| Formula | Space group | Case | Theory | Surface energy [J/m2] |
|---|---|---|---|---|
| AgFe2AlTe4 | I-42m | (111) surface | r2SCAN+rVV10 | 0.5 |
| BaGd2NiO5 | Immm | (013) surface | r2SCAN+U | 1.0 |
| Si2BP | R3m | (11-26) surface | DFT-r2SCAN | 1.0 |
| K4Zr5O12 | P-3m1 | (10-12) surface | DFT-r2SCAN | 1.0 |
| CuAsS | Pbcn | (100) surface | DFT-r2SCAN | 0.4 |
| Al5As3S3 | Pmm2 | (110) surface | DFT-r2SCAN | 0.9 |
| KScTe2 | R-3m | (10-17) surface | DFT-r2SCAN | 0.3 |
| PtAs2 | C2/c | (20-1) surface | DFT-r2SCAN | 1.2 |
| AsSe2 | C2 | (20-3) surface | r2SCAN+rVV10 | 0.5 |
| CuIn3P2S2 | P-4m2 | (001) surface | r2SCAN+rVV10 | 0.4 |
| perovskite CaNbO3 | - | (120) surface | DFT-r2SCAN | 1.5 |
| CaLa2Se4 | I-42d | (100) surface, another cut | DFT-r2SCAN | 0.7 |
| Gd2CdSe4 | Fd-3m | (311) surface | DFT-r2SCAN | 0.6 |
| SrCa2MgSi2O8 | P-3 | (01-11) surface | DFT-r2SCAN | 1.1 |
| KAuO2 | Pmmm | (001) surface | DFT-r2SCAN | 0.5 |
| C6H14N4 | C2/c | (010) surface | r2SCAN+rVV10 | 0.1 |